Computed values

| Compound | Symmetry | Case | Theory | Result |
|---|---|---|---|---|
| Mo3S3I | R-3 | Te substituting for I, 1 in 4 | PBEsol+DMFT | maximum PM-phase persistent d-shell moment 0.159 μB; largest equal-time local magnetic moment of any d shell 1.746 μB |
| ScVIr6 | P4/mmm | - | PBEsol+DMFT | maximum PM-phase persistent d-shell moment 0.107 μB; largest equal-time local magnetic moment of any d shell 1.815 μB; quasiparticle mass enhancement factor m*/mb 1.027 |
| L21 Rh2NiSn | - | substitutional silver on the rhodium site (Ag_Rh), sublattice concentration 1/16 | PBEsol+DMFT | maximum PM-phase persistent d-shell moment 0.717 μB; largest equal-time local magnetic moment of any d shell 1.151 μB |
| (0 1 0) Y2Rh2In surface | Immm | 5.8 Å thick layer | PBEsol+DMFT | maximum PM-phase persistent d-shell moment 0.051 μB; largest equal-time local magnetic moment of any d shell 1.196 μB; quasiparticle mass enhancement factor m*/mb 1.039 |
| Co2NiCu5 | Pmm2 | - | PBEsol+DMFT | maximum PM-phase persistent d-shell moment 0.943 μB; largest equal-time local magnetic moment of any d shell 1.636 μB |
| (1 0 0) Fe5Sn surface | C2/m | 14.3 Å thick layer | PBEsol+DMFT | maximum PM-phase persistent d-shell moment 2.543 μB; largest equal-time local magnetic moment of any d shell 2.745 μB |
| (1 1 0) TiCoNiCu surface | P4mm | 6.3 Å thick layer | PBEsol+DMFT | maximum PM-phase persistent d-shell moment 0.419 μB; largest equal-time local magnetic moment of any d shell 1.629 μB; quasiparticle mass enhancement factor m*/mb 1.500 |
| (1 1 0) MnFe2Ni surface | P4mm | 5.2 Å thick layer | PBEsol+DMFT | maximum PM-phase persistent d-shell moment 3.753 μB; largest equal-time local magnetic moment of any d shell 3.859 μB |
| RuCuO4 | Pnc2 | - | PBEsol+DMFT | maximum PM-phase persistent d-shell moment 0.325 μB; largest equal-time local magnetic moment of any d shell 1.738 μB |
| CoNi2Cu2Al5 | P4mm | - | PBEsol+DMFT | maximum PM-phase persistent d-shell moment 0.271 μB; largest equal-time local magnetic moment of any d shell 1.309 μB |
| Ta2W | - | thin (001)-oriented layer, thickness ≈ 10 Å, Ti substituted for the outermost Ta | PBEsol+DMFT | maximum PM-phase persistent d-shell moment 0.115 μB; largest equal-time local magnetic moment of any d shell 1.619 μB; quasiparticle mass enhancement factor m*/mb 1.070 |
| RuIr3Co | - | thin (001)-oriented layer, about 10 Å thick, orientation given in the ordered crystal's axes, with nickel in place of the outermost iridium | PBEsol+DMFT | maximum PM-phase persistent d-shell moment 0.557 μB; largest equal-time local magnetic moment of any d shell 1.667 μB; quasiparticle mass enhancement factor m*/mb 1.596 |